Calculated properties

At the a mean-field microkinetic model on r²SCAN+rVV10//rev-vdW-DF2 (worse than guessing on published processes) level, thermal atomic layer deposition of NiSi on the Ni/Si-terminated (111) surface of NiSi by sequential exposure to Ni(acac)2 and SiH3CH3 (doses: 10 Pa for 2 s then 100 Pa for 10 s, with 5 s purges, acac: acetylacetonate) (remark: this model missed its lab check; growth from the precursor alone may be false; the model has no sink for the precursor's carbon, so any that stays limits growth; saturation is unsure, as dense layers rebuild the surface; no growth of NiSi, with solid C favoured; that may be false, as this functional puts deposition too far uphill; not yet steady) shows a net Ni loading per cycle at T = 300 °C of 0.00 atoms/nm² and a net Si loading per cycle at T = 300 °C of 0.017 atoms/nm².

At the a mean-field microkinetic model on RPBE//rev-vdW-DF2 (worse than guessing on published processes) level, Ni2Si growth by thermal ALD from successive pulses of Ni(CO)4, SiCl4 and H2 on a δ-Ni2Si(100) substrate with Ni termination (cell axes b < a < c) (doses: 10 Pa for 2 s then 100 Pa for 10 s then 100 Pa for 10 s, with 5 s purges) (remark: this model missed its lab check; growth from the precursor alone may be false; the model has no sink for the precursor's carbon, so any that stays limits growth; unlimited, CVD-like growth from an endless supply of gas, off the film's composition, with solid C favoured) shows a net Ni loading per cycle at T = 400 °C of 140000 atoms/nm² and a net Si loading per cycle at T = 400 °C of 0.034 atoms/nm².

At the a mean-field microkinetic model on optB88-vdW//rev-vdW-DF2 (worse than guessing on published processes) level, thermal atomic layer deposition of NiSi2 from NiCl2, followed by SiHCl3 and then H2, on the Si-terminated NiSi2(111) surface (doses: 10 Pa for 2 s then 100 Pa for 10 s then 100 Pa for 10 s, with 5 s purges) (remark: this model missed its lab check; growth from the precursor alone may be false; some by-products' volatility is assumed; saturation is unsure, as dense layers rebuild the surface; self-limited growth, off the film's composition) shows a net Ni loading per cycle at T = 100 °C of 0.92 atoms/nm², a net Si loading per cycle at T = 100 °C of 0.16 atoms/nm², a net Ni loading per cycle at T = 200 °C of 1.6 atoms/nm² and a net Si loading per cycle at T = 200 °C of 0.16 atoms/nm².